Simulation summary

With HSE06, we obtain for interstitial O near the interface of amorphous ZrO2 on amorphous Al2O3 (4.9 Å into the amorphous Al2O3 from interface 1, bonded to 2 Al + 1 O at charge +2, bonded to 4 Al at charge -2) (remark: one site in one model; includes a wider rearrangement of the stack; this method missed its lab check) a thermodynamic transition level ε(0/-2) relative to the valence band maximum of amorphous ZrO$_{2}$ of 1.97 eV, an E$_{C}$ − E$_{t}$ (0/-2, a-ZrO$_{2}$) of 3.10 eV, a thermodynamic transition level ε(0/-2) relative to the valence band maximum of amorphous Al$_{2}$O$_{3}$ of 1.85 eV and an E$_{C}$ − E$_{t}$ (0/-2, a-Al$_{2}$O$_{3}$) of 3.59 eV. With PBEsol ΔSCF on r2SCAN+rVV10 geometries, we obtain for an O atom (bonded to H and S; donating an H bond to O) of intact adsorbed MeSO3H on hydroxylated monoclinic ZrO$_{2}$($\bar{1}$11) surface (4.5 bridging OH/nm²) (adsorbate coverage of 0.75 per nm²) (remark: its lab check passed, but had no case like this; at best metastable, as a reacted form is lower; a bond of the surface opens) an O 1s core ionization energy (relative to the vacuum level of the surface with no adsorbate, calibrated using one experimental peak) of 537.79 eV and an O 1s relative binding energy (substrate line set to zero) of 2.97 eV. Calculations on the second transition state in the aqueous oxidation of the Ge-Si bond of Ge(GeH3)(SiH3)(OH)-SiH3 (a cluster model of SiGe) by peracetic acid (3 further explicit waters, etchant at 1 mol/L, multistep oxidation; at this point: Ge-O forms, Ge-Si breaks and O-O breaks) with B3LYP-D4/C-PCM yield a Ge(central)–Si(leaving) bond length of 2.482 Å, an imaginary-mode frequency ν$_{i}$ (magnitude) of 426 cm-1, a length of the partially formed Ge-O bond of 2.710 Å and an angle θ between the incipient bond and the bond to the leaving group (LG) of 40 °. With LAK on r2SCAN geometries, we obtain for a Zn atom (bonded to 4 O; 3.50 Å from the defect) at interstitial H (charge +1; as a hydroxyl; nearest metals Ga at 2.5 Å, Zn at 2.6 Å, Zn at 2.9 Å, Zn at 2.9 Å and Zn at 3.0 Å) in amorphous Ga-Zn oxide (Ga:Zn = 1:5) (remark: such values missed their lab check; a learned potential made the glass) a nuclear quadrupole coupling constant C_Q of ⁶⁷Zn of -13.3 MHz. Calculations on a vanadium dopant on a carbon site in 4H-silicon carbide in No. 186 (Wyckoff 2a site, 4-fold coordinated by Si, mean neighbour distance 1.89 Å) with HSE06 yield a minimum V–C interatomic distance in charge state 0 of 2.18 Å and an off-center distance of the V dopant, charge state 0 of 1.26 Å. Calculations on Cr on La's site in hexagonal La2O3 in P-3m1 (net spin 2 μB at charge +1 and 3 μB at charge 0) with HISS (remark: the host also self-traps holes; such values missed their lab check) yield an emission linewidth at 0 K for hole capture by the 0 charge state of 0.62 eV. Calculations on amorphous solid Co$_{20}$Si$_{80}$ (melt-quenched, ferromagnetic initial moments, static lattice, two-current model) with r2SCAN + Kubo-Greenwood on PBEsol geometries (remark: the same calculation in PBEsol missed its lab check on glasses; spin mixing could raise it; such Si-rich glasses come out far too low; not fully relaxed; this functional tends to overestimate metals' moments; a learned potential made the glass) yield a residual resistivity ρ$_{0}$ of 227 uOhm cm. With HSE06 on r2SCAN geometries, we obtain for β-Ga2O3 (C2/m) with Ta on 4.17% of the Ga sites (1.6×10²¹ cm⁻³) (periodic array of neutral dopants, site beside 6 O, at the undoped r2SCAN lattice, site symmetry m, no spin-orbit coupling) (remark: not checked against measurements) a Fermi energy referenced to the CBM (RBA, dopant-free host, same electron density) of 1.371 eV and a density of states at the Fermi energy for a rigid-band model of the pristine host with equal electron density of 2.2e+21 per eV per cm³. Calculations on C substituting for Si at the coincidence interface of C54 TiSi2(001) with N-terminated wurtzite AlN(000-1) (one solute atom per 0.79 nm², matched at 4:9 surface cells, rotated by 0.1°, AlN strained by 2.5% and 1.9%, with a the shortest axis and c the longest) with RPBE (remark: the same calculation in r2SCAN missed its lab check; an idealized interface, with no sites tried inside the AlN; a lower, rearranged form isn't counted; the conductor would break within itself first; the fracture surfaces are metastable) yield a Rice-Wang ΔW$_{sep}$ per solute, solute retained on the cleaved TiSi$_{2}$ surface (< 0 embrittling) of -0.70 eV. Calculations on the surface reaction Al(CH₃)₂* + RhCl₃* ⟶ Al(CH₃)₂Cl* + RhCl₂* on the Al/Rh-terminated RhAl(110) slab with harmonic transition-state theory on optB88-vdW//rev-vdW-DF2 (remark: the same calculation in rev-vdW-DF2 missed its lab check on barriers; close to its periodic image, so may depend on the cell's size; no saddle, as the path falls straight to the products) yield a lg(k$_{f}$/s⁻¹) at 200 °C, site-normalised, unit coverages of 11.5, a lg(k$_{f}$/s⁻¹) at 300 °C, site-normalised, unit coverages of 11.6, a lg(k$_{f}$/s⁻¹) at 400 °C, site-normalised, unit coverages of 11.6 and a log10 of the reverse rate constant in s⁻¹ at 300 °C, per site at unit coverages of 3.3. With PBEsol, we obtain for Lu-doped polar orthorhombic ZrO$_{2}$ (Pca2₁) with Lu on 6.25% of cation sites and charge-compensating vacancies on 1.56% of O sites ((001) thin film, in-plane biaxial strain +2%, one Zr$_{30}$Lu$_{2}$O$_{63}$ quasirandom supercell, homogeneous ferroelectric switching along the Pbcm path in which O²⁻ penetrates the cation planes) (remark: not checked against measurements) an energy barrier to polarisation reversal, ΔE$_{b}$ of 144.2 meV per formula unit, an energy offset of the reversed-polarization state from the starting state, without dopant migration of 2.4 meV per formula unit and a spontaneous polarisation along c, taken as half the switched charge of 68.5 μC/cm². Calculations on Sc-doped antipolar orthorhombic Pbca Hf$_{0.5}$Zr$_{0.5}$O$_{2}$ with 12.5% Sc on the cation sites and 3.12% charge-compensating O vacancies on the O sites (epitaxial constraint: polar phase (001), biaxial strain 0%, orientation of lowest energy for this phase, 1 SQS, Hf$_{14}$Zr$_{14}$Sc$_{4}$O$_{62}$) with PBEsol (remark: not checked against measurements) yield a calculated bandgap energy (counting any defect levels) of 3.69 eV. Calculations on an iron dopant on an aluminum site in wurtzite aluminum nitride (charge -1, spin 2, about Cs symmetry, nucleus: Fe with 4 N at 2.02 to 2.08 Å, part of the defect and with the most spin) with HSE06 yield a ∫(ρ↑ − ρ↓) dV over the atom's Voronoi cell of 3.621 electrons, a PAW-sphere s spin population of the atom of 0.022 electrons, a PAW-sphere p spin population of the atom of 0.065 electrons and a N$_{d}$↑ − N$_{d}$↓ in the atom's PAW sphere of 3.427 electrons. Calculations on the CH$_{3}$ adsorbate on the Si termination of NiSi$_{2}$(111) with an existing CH$_{2}$CHCH$_{2}$ adlayer (5.2 CH$_{2}$CHCH$_{2}$ nm⁻²) (cell cross-section 1.15 nm^2) with optB88-vdW//rev-vdW-DF2 (remark: the same calculation in rev-vdW-DF2 missed its lab check on clean surfaces; the surface itself rearranges; the layer has a lower arrangement that the search missed; the search may have missed a lower arrangement of the layer) yield an E$_{ad}$ (negative = bound) of -2.28 eV and a change in adsorption energy relative to the clean surface (positive = weaker binding) of 0.40 eV. Calculations on a wurtzite-phase AlN(0001) layer between two platinum (111) contacts held at the same potential (8 cation planes thick, fcc Pt strained to fit the film, single domain, with 1/3 F added for each outermost cation at its top interface, polarized toward the top interface, planes counted from the interface that the polarization points away from) with r2SCAN+rVV10 (remark: not checked against measurements; an electrode reconstructed) yield a N(E$_{F}$) in cation plane 7 of 0.0015 per eV per cation and a N(E$_{F}$) in cation plane 8 of 0.0094 per eV per cation. Calculations on Mg on Hf's site next to Ta on Hf's site in HfO2 in Pca21 (charge -2, spin 1/2, about C1 symmetry, nucleus: Hf with 7 O at 2.04 to 2.23 Å, 3.45 Å from the atom with the most spin) with HSE06 (remark: hardly checked against measurements for such a metal; the electron may be partly the host's own; the isotropic part lacks core polarization) yield a ¹⁷⁷Hf principal hyperfine coupling constant (smallest in magnitude) of 20.4 MHz, a ¹⁷⁷Hf HFC principal value A$_{ii}$ (second largest in magnitude) of 21.6 MHz and a largest-magnitude principal value of the ¹⁷⁷Hf hyperfine tensor of 21.9 MHz. With r2SCAN ΔSCF on HSE06 geometries, we obtain for an O atom (bonded to 2 Si at 1.64 to 1.65 Å with an angle of 163°; 3.8 Å from the defect's centre; 2.4 Å into the amorphous SiO2 from the other interface) at interstitial H (charge +1; 5.4 Å into the amorphous SiO2 from the interface) in a stack of SiO2 on Si(001) (model 2) (remark: atoms' shifts narrowly missed their lab check; one small model of the interface) a defect-induced shift in the O 1s binding energy of the same atom of 0.63 eV. With transition-state theory on HSE06//r2SCAN+rVV10 with r2SCAN+rVV10's prefactor, we obtain for a single chlorine adatom on the clean (100) surface of silicon with a p(2×2) buckled-dimer reconstruction (remark: the same calculation in r2SCAN+rVV10 missed its lab check on barriers) a site-to-site jump frequency per path along the second-easiest direction at 25 °C of 2.8e-16 s⁻¹, a site-to-site jump frequency per path along the second-easiest direction at 100 °C of 1.3e-10 s⁻¹, a site-to-site jump frequency per path along the second-easiest direction at 250 °C of 0.00038 s⁻¹ and a site-to-site jump frequency per path along the second-easiest direction at 400 °C of 1.5 s⁻¹. With HSE06, we obtain for a magnesium dopant on a hafnium site adjacent to a tungsten dopant on a hafnium site in HZO in No. 7 (polar orthorhombic phase, Hf and Zr in alternate (001) planes, charge -2, spin 1, about C1 symmetry, nucleus: W with 7 O at 2.02 to 2.29 Å, part of the defect and with the most spin) a ∫(ρ↑ − ρ↓) dV over the atom's Voronoi cell of 1.518 electrons, a PAW-sphere s spin population of the atom of 0.071 electrons, a PAW-sphere p spin population of the atom of 0.005 electrons, a N$_{d}$↑ − N$_{d}$↓ in the atom's PAW sphere of 1.453 electrons and a f-orbital spin population in the atom's PAW sphere of 0.001 electrons. With PBEsol on r2SCAN geometries, we obtain for vacancy-mediated migration of beryllium in iridium monosilicide in No. 62 (substitutional on the Si site, paired with a Si vacancy, b < a < c setting) (remark: the same calculation in r2SCAN missed its lab check) an activation energy of diffusion at a fixed vacancy concentration of 0.79 eV. With HSE06 ΔSCF on r2SCAN geometries, we obtain for an In atom (neighbours O at 2.08, 2.12, 2.13, 2.17, 2.23 and 2.35 Å; nearest metal Ga at 2.90 Å; 2.51 Å from the defect) at interstitial H (charge +1; as a hydroxyl; nearest metals Ga at 2.4 Å, Ga at 2.5 Å, In at 2.5 Å, Ga at 2.7 Å and Ga at 3.3 Å) in amorphous In-Ga oxide (In:Ga = 1:5) (remark: not checked against measurements; a learned potential made the glass; without the cell's charged background, about 0.2 eV higher per unit of positive charge) an In 3d core-level binding energy shift relative to the In average in the defect-free film of 0.01 eV. With harmonic transition-state theory on rev-vdW-DF2, we obtain for Si$_{3}$H$_{8}$(ads) → SiH$_{3}$SiH$_{2}$SiH$_{2}$(ads) + H(ads) on WSi$_{2}$(112) (tetragonal, Si termination, F precoverage 14.5 nm⁻²) (cell cross-section 1.24 nm^2) (remark: this method missed its lab check on clean surfaces' barriers; the surface itself rearranges; the layer rearranges into a lower form than its reference; the layer has a lower arrangement that the search missed; counts from the reactant's rearranged layer; the top may be too high, as its layer is in a higher form than the reactant's; may include a further rebuilding of the surface) a log10 of the forward rate constant in s⁻¹ at 200 °C of -4.9, a log10 of the forward rate constant in s⁻¹ at 300 °C of -1.9 and a log10 of the forward rate constant in s⁻¹ at 400 °C of 0.2. Calculations on a parallel bilayer of CdI$_{2}$-type ZnCl$_{2}$ on HfS$_{2}$ in AbC AbC stacking (stacking listed bottom to top, anions in uppercase, layers strained to a common in-plane lattice constant) with rev-vdW-DF2 (remark: not checked against measurements) yield a spacing of the atomic planes bounding the van der Waals gap of 3.014 Å, a Δφ (electrostatic potential in vacuum, above minus below) of 77.3 mV, an interlayer shear mode frequency in the rigid-layer approximation of 17.5 cm-1 and a rigid-layer breathing mode frequency of 34.8 cm-1. Calculations on the reaction Ru(C6H6)(tmm)* → Ru(tmm)* + C6H6* on Ru(0001) precovered with 7.5 CO per nm² (1.59 nm² cell, tmm: trimethylenemethane) with harmonic transition-state theory on r2SCAN+rVV10//rev-vdW-DF2 (remark: the same calculation in rev-vdW-DF2 missed its lab check on clean surfaces' barriers; any barrier to entering the layer is left out; DFT didn't follow the whole path; may be too fast, as any rise to the separated fragments isn't counted) yield a base-10 logarithm of the reaction probability per incident gas molecule at 300 °C, if not blocked by the layer of 0.0. With ωB97M-V/C-PCM//B3LYP-D4, we obtain for aqueous-phase Si–N bond cleavage by H2O, assisted by H$_{3}$PO$_{4}$, at the SiF$_{2}$-NH linkage of the ring SiF$_{2}$NH(SiH$_{2}$NH)$_{2}$ (cluster model of silicon nitride) (3 additional explicit H₂O, etchant at 1 mol L⁻¹, associative reaction path) (remark: this method missed its lab check; the change with temperature is unreliable; ωB97M-V's Si-N barriers are far below those from measured etch rates) a log10 k (Eyring, per bond, k in s⁻¹, 80 °C, 1 M etchant) of 0.2 and a log10 k (Eyring, per bond, k in s⁻¹, 160 °C, 1 M etchant) of 2.5. With r2SCAN+rVV10, we obtain for a shorted capacitor of wurtzite Al0.67Sc0.33N (0001) between Ti-ended TiN(111) electrodes (8 cation planes thick, ordered alloy with zigzag chains of the rarer cation, rock-salt TiN strained to fit the film, abrupt single-domain model, with 1 N removed and 1 O added for each outermost cation at its top interface, polarized toward the top interface) (remark: the same calculation in HSE06 missed its lab check; the electrode is strained by up to 5.6%; a band edge is near the Fermi level in r2SCAN+rVV10, so carriers may spill into the film) an E$_{C}$ − E$_{F}$ at the interface that the polarisation points away from of 0.46 eV, an electron Schottky barrier height with polarization pointing toward the interface of 0.05 eV, a hole barrier height for polarization directed away from the interface of 2.66 eV and a hole Schottky barrier height with polarization pointing toward the interface of 3.07 eV. Calculations on an interstitial beryllium atom in cobalt disilicide in No. 225 with optB86b-vdW on r2SCAN geometries (remark: not checked against measurements) yield a dissolution energy of Be, referenced to bulk Be of 0.72 eV. Calculations on V_O defect in amorphous Sn-Zn oxide, Sn/Zn = 1/1 (site-averaged) with r2SCAN + transition-state theory (remark: a learned potential made the glass; not checked against measurements) yield a log10(k/s⁻¹) for the lowest-barrier vacancy jump at 100 °C, q = +2 of 6.1, a log10(k/s⁻¹) for the lowest-barrier vacancy jump at 250 °C, q = +2 of 8.1 and a log10(k/s⁻¹) for the lowest-barrier vacancy jump at 400 °C, q = +2 of 9.2. With RPBE + transition-state theory with a kT/h prefactor, we obtain for an In dangling bond on an In atom backed by two As and two O, near the interface of Al$_{2}$O$_{3}$ with In-terminated InAs(001) (1.0 Å into the InAs from interface 1, the upper cation-terminated (001) face of InAs against Al2O3, total charge 0, reaction: In• + NH3 → In-NH2 + H) (remark: one path at one site in one model; an end point may not be fully relaxed; may include a change elsewhere in the stack; the released atom ends up bonded, not free; not checked against measurements) a zero-point-corrected log10 of the reverse reaction rate in s⁻¹ at 125 °C of 3.0 and a zero-point-corrected log10 of the reverse reaction rate in s⁻¹ at 400 °C of 7.3. With DD-PBE0 on HSE06 geometries, we obtain for Ge on Y's site next to interstitial H in cubic Y2O3 in Ia-3 (charge +1, spin 1/2, on the Y site with 6 O at a mean 2.28 Å, about C1 symmetry, nucleus: Ge with 3 O at 1.81 to 1.85 Å, part of the defect and with the most spin) (remark: this charge is never the stable one; the isotropic part lacks core polarization) an a$_{iso}$(⁷³Ge) of -611 MHz and a ⁷³Ge axial hyperfine parameter b (defined by A∥ = a + 2b) of -18.4 MHz. With BEEF-vdW on rescaled rev-vdW-DF2 geometries, we obtain for Pt in place of one Ni atom 0.1 Å below the Ni/Si-terminated NiSi(010) surface (axes b < a < c) (remark: the same calculation in rev-vdW-DF2 missed its lab check on pure metals) an E$_{sub}$ (Pt from Pt(s), Ni to FM Ni(s)) of -0.50 eV and an energy of segregation from the corresponding site 5.0 Å deep to this site (negative if favorable) of -0.37 eV. With rev-vdW-DF2, we obtain for the reaction SiH3CH3* → CH3* + SiH3* on Ru/Si-terminated CsCl-type RuSi(110) precovered with 7.2 Cl per nm² (0.97 nm² cell) (remark: this method missed its lab check on clean surfaces' barriers; the barrier may be too high, as the path starts above the reactants' lowest state; the surface itself rearranges; the layer rearranges into a higher form than its reference, and a lower one may exist) an energy of the activated complex relative to the reactant in the gas phase of 0.51 eV and a TS energy shift, covered minus clean surface, gas-referenced of 0.77 eV.